Calculated properties

Crystal, System, Theory, Hirshfeld partial charge on the Cu atom of the first product [e], new O–H bond length in the second product [angstrom], Second-product Mayer bond order for the newly created O–H bond, Hirshfeld charge on O in the second product [e]
gas-phase abstraction Cu(hfac)(cod) + OH → Cu(cyclo[CH2CH2CHCHCH2CHCHCH])(hfac) + H2O, "cod: 1,5-cyclooctadiene, hfac: hexafluoroacetylacetonate", ωB97X-D3(BJ), 0.44, 0.96, 1.00, -0.33